Sr3Mg2Au3Sn(010) (Amm2), 13.5 Å thick film | N12 | workfunction: 2.51 eV
MnGeCl4 (C2/m), neutral Cl-on-Ge antisite, 36-atom cell | rVV10 (remark: doubtful: the cell isn't fully relaxed) | total spin magnetic moment of the cell: 27 Bohr magnetons | largest atomic spin magnetic moment: 4.441 Bohr magnetons
ZrO2 (C2/m), (010) surface, 7.4 Å film | LDA | ionization potential (IP): 6.60 eV
Pd2Au7 (P-31m) | PET-OMAD-S (machine-learned potential) | G_Hill: 30.80 GPa | Young's modulus (Voigt–Reuss–Hill average): 87.19 GPa | elastic constant C11: 217.7 GPa | elastic constant C12: 150.1 GPa | elastic constant C13: 144.3 GPa | elastic constant C33: 230.6 GPa
SrCa3Cu4 (P3m1), (11-20) surface, 10.4 Å film | HISS | theoretical bandgap: 0.00 eV
ZrW2MoS8 (Pmm2) | GAM | optical reflectance for 589 nm light: 34.18 % | RI at 589 nm: 3.685 | optical extinction coefficient at a wavelength of 589 nm: 0.669 | RI at 193 nm: 1.992 | optical extinction coefficient at a wavelength of 193 nm: 2.225
AuAg5Zn6 (Cmmm), (010) surface, 19.7 Å film | r2SCAN | mean density of states in a window of roughly ±0.2 eV centred on EF: 0.257 states/eV per atom
Sr7Bi3O2 (I4/mmm) | r2SCAN | cell length a: 5.060 angstrom
GaAlNAs(110) (P222_1), 7.1 Å thick film | r2SCAN | mean nearest-neighbour distance: 2.010 angstrom | extent of the slab's atomic coordinates along the surface normal: 6.367 angstrom | minimum interatomic distance: 1.826 angstrom
LiCdPSe4(100) (I-4), 9.3 Å thick film | MGGAC | ionization potential (IP): 6.52 eV
CrCo8 (I4/mmm), Ni_Co center (next to 11 Co and 1 Cr), on 1 of 24 sublattice sites | PBEsol (remark: doubtful) | mean density of states in a window of roughly ±0.4 eV centred on EF: 1.254 states/eV per atom | spin polarisation in the vicinity of the Fermi level: -45.00 % | total spin magnetic moment of the cell: 25.36 Bohr magnetons | largest atomic spin magnetic moment: 1.613 Bohr magnetons
LuCuPbSe3 (Cmcm), Cd_Lu center, on 1 of 6 sublattice sites | PBEsol | substitutional energy: 4.16 eV
SrLa2Cu6 (P6/mmm) | PBEsol | min. optical phonon freq. at Γ (imag. as negative): 83.42 cm⁻¹
CaB2H8 (P4_2/m), Ba_Ca center, on 1 of 4 sublattice sites | PBEsol | substitutional energy: -0.19 eV
uranium trisilicide (Pm-3m), Zr_U center, on 1 of 8 sublattice sites | MACE-MPA-0 (machine-learned potential) | substitutional energy: 0.58 eV
rhombohedral lanthanum iron oxide, Ca_La center, doped with 25% calcium | r2SCAN | cell length a: 5.527 angstrom | c-axis lattice parameter: 13.32 angstrom | average bond length at the dopant site (9 nearest neighbors): 2.644 angstrom | relative change in volume per atom: -3.832 %
Cr2C (R-3m), (11-20) surface, 6.9 Å film | r2SCAN | mean density of states in a window of roughly ±0.2 eV centred on EF: 0.815 states/eV per atom | spin polarisation in the vicinity of the Fermi level: 22.41 % | largest atomic spin magnetic moment: 2.331 Bohr magnetons
In5As4Sb (Cm), neutral In vacancy (next to 4 As), 30-atom cell | vdW-DF-C09 (remark: doubtful) | total spin magnetic moment of the cell: 0.005 Bohr magnetons | largest atomic spin magnetic moment: 0.001 Bohr magnetons
YCu4Al2(101) (I4/mmm), 11.9 Å thick film | HSE06 (remark: doubtful: it includes the strain energy of another functional's geometry) | E_surf: 1.46 J m-2
ScZrSe (P4/nmm) | PBEsol | average volume per atom: 20.9 Å³/atom
SrCa2Zn2Si2(11-20) (R-3m), 4.2 Å thick film | PBEsol | mean density of states in a window of roughly ±0.2 eV centred on EF: 0.837 states/eV per atom
Sr4P2ClBr (P2/m), Ag_Sr center (next to 1 Br, 2 Cl and 3 P), on 1 of 16 sublattice sites | r2SCAN | cell length a: 7.744 angstrom | unit cell dimension b: 4.412 angstrom | c-axis lattice parameter: 7.615 angstrom | average bond length at the dopant site (6 nearest neighbors): 2.922 angstrom | relative change in volume per atom: -0.919 %
MgYZn4 (P6/mmm), Mg_i^0 center, supercell size: 36 atoms | r2SCAN | mean density of states in a window of roughly ±0.4 eV centred on EF: 0.433 states/eV per atom
LaAuGaAl2, (100)-cut slab, t_film ≈ 9 Å, surface ∥ parent {100}_tet, Zn replacing the outermost Al | PBEsol | mean density of states in a window of roughly ±0.2 eV centred on EF: 0.571 states/eV per atom